Calculated properties

Calculations on Ni3In2Sn in P6/mmm with DFT-PBEsol yield a density of states within about 0.2 eV of the Fermi level of 0.556 states/eV per atom, a shear modulus (Hill average) of 55.42 GPa, a Young's modulus (Hill average) of 144.8 GPa, an elastic constant C11 of 209.7 GPa, an elastic constant C12 of 113.2 GPa and an elastic constant C13 of 63.72 GPa.

With HISS+SOC, we obtain for Al4NiLaGe2 in #166 (biaxially strained by -2% in the (0001) plane) a density of states within about 0.2 eV of the Fermi level of 0.155 states/eV per atom, an energy relative to the unstrained cell of 11.19 meV/atom and a mean in-plane stress, positive in tension of -4.702 GPa.

With DFT-PBEsol, we obtain for HfV3Al2C2 in P3m1 a density of states within about 0.2 eV of the Fermi level of 0.505 states/eV per atom, a shear modulus (Hill average) of 126.6 GPa, a Young's modulus (Hill average) of 303.8 GPa, an elastic constant C11 of 332.3 GPa, an elastic constant C12 of 76.06 GPa and an elastic constant C13 of 99.41 GPa.

Calculations on Ba4AuGa in P4/mmm with LDA+SOC (remark: doubtful) yield a density of states within about 0.2 eV of the Fermi level of 1.080 states/eV per atom.

Calculations on Pt2Nb in #139 with WC yield a density of states within about 0.2 eV of the Fermi level of 0.486 states/eV per atom and a mean Fermi velocity of 4.608 10⁵ m/s.

With PBEsol+SOC, we obtain for AlNiFeTi in #216 (biaxially strained by +4.5% in the (001) plane) a density of states within about 0.2 eV of the Fermi level of 0.738 states/eV per atom, a largest spin moment on one atom of 0.273 μB and a largest orbital moment on one atom, in size of 0.009 μB.

Calculations on Sn2YMg in #123 with r2SCAN-L yield a density of states within about 0.2 eV of the Fermi level of 0.464 states/eV per atom and a mean Fermi velocity of 6.988 10⁵ m/s.

With DFT-PBEsol, we obtain for ZnAg2Pd2 in #139 a density of states within about 0.2 eV of the Fermi level of 0.244 states/eV per atom, a shear modulus (Hill average) of 50.49 GPa, a Young's modulus (Hill average) of 136.1 GPa, an elastic constant C11 of 210.5 GPa, an elastic constant C12 of 100.3 GPa and an elastic constant C13 of 136.1 GPa.

Calculations on Cu2Pt in #225 (at the lattice parameters of PtAl2) with DFT-HSE06 yield a density of states within about 0.2 eV of the Fermi level of 0.282 states/eV per atom and a mean Fermi velocity of 4.115 10⁵ m/s.

Calculations on MoP (molybdenum phosphide) in #63 with r2SCAN+SOC yield a density of states within about 0.2 eV of the Fermi level of 0.565 states/eV per atom and a mean Fermi velocity of 5.224 10⁵ m/s.

With DFT (LDA), we obtain for Bi2AuNi in #164 a density of states within about 0.2 eV of the Fermi level of 0.486 states/eV per atom.

With r2SCAN+SOC, we obtain for Ti2MoSiC4 in #156 a density of states within about 0.2 eV of the Fermi level of 0.312 states/eV per atom.

Calculations on Al4Ta2Zr in #139 with r2SCAN+SOC (remark: doubtful: the average over energy may be far from the value at the Fermi level itself, and can even change the other way) yield a density of states within about 0.2 eV of the Fermi level of 0.269 states/eV per atom.

With AM05, we obtain for ordered Ba2Sb0.5As0.5 in #123 (at the lattice parameters of Sr4SbAs) a density of states within about 0.2 eV of the Fermi level of 0.795 states/eV per atom.

With DFT-HSE06, we obtain for Zn2TaMg in #225 a density of states within about 0.2 eV of the Fermi level of 0.727 states/eV per atom, a mean Fermi velocity of 3.900 10⁵ m/s, a shear modulus (Hill average) of 25.40 GPa, a Young's modulus (Hill average) of 70.41 GPa, an elastic constant C11 of 108.9 GPa and an elastic constant C12 of 99.77 GPa.

Calculations on Mo3VN4 in #187 (shear strain of +2.4% between the [0001] and [1-100] directions) with DFT-PBEsol yield a density of states within about 0.2 eV of the Fermi level of 0.364 states/eV per atom, an energy relative to the unstrained cell of 4.305 meV/atom and a shear stress of 6.119 GPa.

Calculations on InTaHf2 in #123 with optB86b-vdW yield a density of states within about 0.2 eV of the Fermi level of 0.902 states/eV per atom and a mean Fermi velocity of 3.699 10⁵ m/s.

With HISS+SOC, we obtain for Sc2Si3 in Imm2 a density of states within about 0.2 eV of the Fermi level of 0.263 states/eV per atom.

Calculations on FeSi (iron monosilicide) in #221 (under 9 GPa pressure) with GW (G0W0@PBEsol) yield a density of states within about 0.2 eV of the Fermi level of 0.071 states/eV per atom.

With optB88-vdW, we obtain for Zn4OTe3 in #215 (biaxially strained by -1.5% in the (001) plane) (remark: doubtful) a density of states within about 0.2 eV of the Fermi level of 0.220 states/eV per atom.

Calculations on InTaS2 in #187 (+2.4% uniaxial strain parallel to [0001]) with DFT-HSE06 yield a density of states within about 0.2 eV of the Fermi level of 0.346 states/eV per atom and a mean Fermi velocity of 5.580 10⁵ m/s.

With TASK, we obtain for MoIr in Cmmm a density of states within about 0.2 eV of the Fermi level of 0.745 states/eV per atom and a mean Fermi velocity of 4.395 10⁵ m/s.

Calculations on costibite (cobalt antimony sulfide) with DFT (LDA) yield a density of states within about 0.2 eV of the Fermi level of 0.185 states/eV per atom.

Calculations on Rh2TaB4 in #71 (+0.75% uniaxial strain parallel to [001]) with SOGGA11 yield a density of states within about 0.2 eV of the Fermi level of 0.230 states/eV per atom, an energy relative to the unstrained cell of 0.610 meV/atom and a uniaxial stress, positive in tension of 2.760 GPa.

With TPSS, we obtain for YZnIn2 in P4/mmm a density of states within about 0.2 eV of the Fermi level of 0.313 states/eV per atom and a mean Fermi velocity of 8.604 10⁵ m/s.

With WC, we obtain for MgCu5 in P-62m a density of states within about 0.2 eV of the Fermi level of 0.301 states/eV per atom.

Calculations on RuBa2LiO6 in #225 with DFT-r2SCAN yield a density of states within about 0.2 eV of the Fermi level of 0.589 states/eV per atom.

Calculations on CuCa in #221 with BEEF-vdW yield a density of states within about 0.2 eV of the Fermi level of 0.811 states/eV per atom, a mean Fermi velocity of 5.664 10⁵ m/s, a Drude plasma energy (mean over directions) of 6.169 eV and a resistivity times mean free path, ρλ (mean over directions) of 9.028 10⁻¹⁶ Ω m².

With vdW-DF3-opt2, we obtain for BaMgAl in I4/mmm a density of states within about 0.2 eV of the Fermi level of 0.715 states/eV per atom.

Calculations on Pd3Zr2Si in #166 with PBEsol+SOC yield a density of states within about 0.2 eV of the Fermi level of 1.401 states/eV per atom.

With HSE03+SOC, we obtain for SnNi2Ba2SbGe4 in #38 a density of states within about 0.2 eV of the Fermi level of 0.314 states/eV per atom.

With r2SCAN-L, we obtain for NiSiP2 in #115 a density of states within about 0.2 eV of the Fermi level of 0.411 states/eV per atom and a mean Fermi velocity of 4.863 10⁵ m/s.